| Crystal | System | Theory | Remark | Result |
|---|---|---|---|---|
| SiH4 adsorbed on β-Si3N4(0001) with 6.0 Si-H and 6.0 NH per nm² | coverage 0.67 per nm², intact | r2SCAN+rVV10 | - | net atoms-in-molecules (Bader) charge on the adsorbate 0.01 e; change in vacuum level on adsorption -0.06 eV |
| SiH2I2/a-Al2O3 with 7.2 surface OH groups per nm² | adsorbed without dissociation, 0.90/nm² | r2SCAN+rVV10 | partly dissociated, with a bond stretched by over 18%; one small patch, and a learned potential made the glass; the surface is metastable, as it has a lower form; a bond of the surface opens | net atoms-in-molecules (Bader) charge on the adsorbate 0.10 e; change in vacuum level on adsorption 0.54 eV |
| H2 adsorbed on Mo(321) precovered with 10.8 F per nm² | 1.11 nm² cell | rev-vdW-DF2 | - | net QTAIM charge on the adsorbate 0.01 e; work-function difference between the surface with and without the adsorbate -0.02 eV; maximum harmonic vibrational wavenumber of the adsorbate 4272 cm-1 |
| SiHMe3 adsorbed on fluorinated monoclinic HfO2(001), with 7.6 bridging F per nm² | adsorbed without dissociation, 0.95/nm² | r2SCAN+rVV10 | one of several forms of this termination; the surface is metastable, as it has a lower form | net atoms-in-molecules (Bader) charge on the adsorbate 0.09 e; change in vacuum level on adsorption -0.76 eV |
| Ni(CH3NC(CH3)NCH2) fragment adsorbed on the (110) surface of NiAl terminated by both aluminum and nickel | - | rev-vdW-DF2 | - | net QTAIM charge on the adsorbate -1.18 e; adsorption-induced work function shift Δφ for a surface area of 0.94 nm² per adsorbate -1.24 eV; maximum harmonic vibrational wavenumber of the adsorbate 3058 cm-1 |
| PhSH adsorbed on hydroxylated monoclinic ZrO2(-111), with 4.5 bridging OH per nm² | adsorbed without dissociation, 0.75/nm² | r2SCAN+rVV10 | at best metastable, as a reacted form is lower in r2SCAN+rVV10 | net atoms-in-molecules (Bader) charge on the adsorbate 0.05 e; change in vacuum level on adsorption -0.28 eV |
| amorphous SiO2 bearing 4.1 Si-CH3 per nm², with adsorbed CO2 | adsorbed without dissociation, 0.69/nm² | r2SCAN+rVV10 | one small patch, and a learned potential made the glass; at best metastable, as a reacted form is lower in r2SCAN+rVV10 | net atoms-in-molecules (Bader) charge on the adsorbate -0.01 e; change in vacuum level on adsorption 0.03 eV |
| CHCHCHCCH* on NiSi(010) (Ni/Si termination, cell with b < a < c) | - | rev-vdW-DF2 | - | net QTAIM charge on the adsorbate -2.39 e; adsorption-induced work function shift Δφ for a surface area of 1.16 nm² per adsorbate -0.54 eV; maximum harmonic vibrational wavenumber of the adsorbate 3071 cm-1 |
| SiH3Cl adsorbed on H-terminated Si(100)-(2×1) with one H per dimer atom | adsorbed without dissociation, 0.85/nm² | r2SCAN+rVV10 | - | net atoms-in-molecules (Bader) charge on the adsorbate -0.02 e; change in vacuum level on adsorption 0.19 eV |
| CH3NHCH2 adsorbed on the Ni(111) surface | - | rev-vdW-DF2 | - | net QTAIM charge on the adsorbate -0.10 e; adsorption-induced work function shift Δφ for a surface area of 0.85 nm² per adsorbate -1.26 eV; maximum harmonic vibrational wavenumber of the adsorbate 3341 cm-1 |
| CHCHCHCHCHO adsorbed on the Ir(111) surface | - | rev-vdW-DF2 | some starts fell apart, so it may be short-lived | net QTAIM charge on the adsorbate -0.60 e; adsorption-induced work function shift Δφ for a surface area of 1.03 nm² per adsorbate -0.85 eV; maximum harmonic vibrational wavenumber of the adsorbate 3061 cm-1 |
| Ru(cymene)(chd) adsorbed on Ru(0001) precovered with 5.7 NH per nm² | 1.59 nm² cell, chd: 1,3-cyclohexadiene, cymene: p-cymene | rev-vdW-DF2 | - | net QTAIM charge on the adsorbate -0.02 e; work-function difference between the surface with and without the adsorbate -0.14 eV; maximum harmonic vibrational wavenumber of the adsorbate 3089 cm-1 |
| Pt(MeCp)(CH2)(CH3)2 adsorbed on Si-terminated PtSi(011) (axes b < a < c) | - | rev-vdW-DF2 | - | net QTAIM charge on the adsorbate -1.80 e; adsorption-induced work function shift Δφ for a surface area of 1.58 nm² per adsorbate -0.64 eV; maximum harmonic vibrational wavenumber of the adsorbate 3085 cm-1 |
| SiH3SiH2 adsorbate on a tetragonal MoSi2(112) slab with Si termination and a pre-existing Mo adlayer of 19.4 atoms nm⁻² | A = 1.24 nm² | rev-vdW-DF2 | a pose with a barely broken bond is lower; an adsorbed state may be short-lived | net QTAIM charge on the adsorbate -0.89 e; work-function difference between the surface with and without the adsorbate 0.37 eV; maximum harmonic vibrational wavenumber of the adsorbate 2087 cm-1 |
| Ti(C2H5)Br3 adsorbed on Al-terminated γ-TiAl(110) | - | rev-vdW-DF2 | - | net QTAIM charge on the adsorbate -1.65 e; adsorption-induced work function shift Δφ for a surface area of 1.37 nm² per adsorbate 0.18 eV; maximum harmonic vibrational wavenumber of the adsorbate 3003 cm-1 |
| Cp adsorbed on Al-terminated θ-CuAl2(001) | - | rev-vdW-DF2 | - | net QTAIM charge on the adsorbate -0.69 e; adsorption-induced work function shift Δφ for a surface area of 1.46 nm² per adsorbate -0.16 eV; maximum harmonic vibrational wavenumber of the adsorbate 3126 cm-1 |
| Rh(CH2CHCH2)3(ads) on NH-precovered Rh(111) with a NH areal density of 3.8 × 10^14 cm⁻² | A = 1.57 nm² | rev-vdW-DF2 | - | net QTAIM charge on the adsorbate -0.17 e; work-function difference between the surface with and without the adsorbate -0.15 eV; maximum harmonic vibrational wavenumber of the adsorbate 3116 cm-1 |
| SiCl4 adsorbed on AlN(10-10), with one F on each top Al and one H on each top N | coverage 1.08 per nm², intact | r2SCAN+rVV10 | - | net atoms-in-molecules (Bader) charge on the adsorbate 0.03 e; change in vacuum level on adsorption -0.31 eV |
| Ti(CH3CH(CH3)O)2 adsorbed on N/Ti-terminated TiN(100) | - | rev-vdW-DF2 | - | net QTAIM charge on the adsorbate -0.10 e; adsorption-induced work function shift Δφ for a surface area of 1.07 nm² per adsorbate -0.45 eV; maximum harmonic vibrational wavenumber of the adsorbate 3013 cm-1 |
| HfCp2Cl2 adsorbed on bare α-MoO3(010) | adsorbed without dissociation, 0.77/nm² | r2SCAN+rVV10 | the gap nearly closes, so it's sensitive to the cell and method | net atoms-in-molecules (Bader) charge on the adsorbate 0.09 e; change in vacuum level on adsorption -0.35 eV |
| Cp adsorbed on Sc/Si-terminated ScSi(010) (axes c < a < b) | - | rev-vdW-DF2 | - | net QTAIM charge on the adsorbate -0.72 e; adsorption-induced work function shift Δφ for a surface area of 1.16 nm² per adsorbate 0.31 eV; maximum harmonic vibrational wavenumber of the adsorbate 3141 cm-1 |
| Ta(C2H4)I4 surface species on an Al3Ta(110) slab with aluminum termination | - | rev-vdW-DF2 | - | net QTAIM charge on the adsorbate -2.02 e; adsorption-induced work function shift Δφ for a surface area of 1.4 nm² per adsorbate 0.99 eV; maximum harmonic vibrational wavenumber of the adsorbate 3036 cm-1 |
| BF3/fluorinated rutile-TiO2(110) (F_t 5.2 nm⁻², F_br 5.2 nm⁻²) | adsorbed without dissociation, 0.87/nm² | r2SCAN+rVV10 | the surface is metastable, as it has a lower form | net atoms-in-molecules (Bader) charge on the adsorbate -0.01 e; change in vacuum level on adsorption 0.12 eV |
| C2 on Co/Si-terminated CoSi2(110) | - | rev-vdW-DF2 | - | net QTAIM charge on the adsorbate -1.73 e; adsorption-induced work function shift Δφ for a surface area of 1.21 nm² per adsorbate 0.11 eV; maximum harmonic vibrational wavenumber of the adsorbate 1741 cm-1 |